First-principles data

r2SCAN+rVV10 predicts that a freestanding rutile-type GeO2 (P42/mnm) nanosheet with (110) faces and a thickness of 6 cation layers (2×1 cell, bare faces, 2 scandium in place of germanium and 1 oxygen vacancy per 36 Å² cell, dopants in the first cation layer from the surface) (remark: not checked against measurements) has a solution energy (taking up bixbyite Sc2O3 and giving off rutile GeO2) of 0.182 eV per Sc and a vacuum-level offset of the doped film minus that of the undoped film (dopant-side face relative to the opposite face) of -0.96 eV.
r2SCAN+rVV10 gives a (10-10)-cut slab of B4 (wurtzite, P63mc) AlN with 6 cationic layers and vacuum on both sides (unpassivated slab, 3×2 in-plane supercell, 1 Sc in place of Al per 92 Å², dopants in the outermost cation plane) (remark: not checked against measurements) a solution energy (taking up rock-salt ScN and giving off wurtzite AlN) of 0.148 eV per Sc and a vacuum-level offset of the doped film minus that of the undoped film (dopant-side face relative to the opposite face) of -0.57 eV.